low-density amorphous InGaZnO4 (5.24 g/cm³), O atom (bonded to 4 In; 3.41 Å from the defect) at interstitial H (charge +1; as a hydroxyl; nearest metals In at 2.6 Å, In at 2.6 Å, In at 2.9 Å, Ga at 3.1 Å and In at 3.1 Å) | DFT (r2SCAN) (remark: such values missed their lab check; a learned potential made the glass) | quadrupole coupling C_Q of ¹⁷O -2.32 MHz | field-gradient asymmetry η 0.77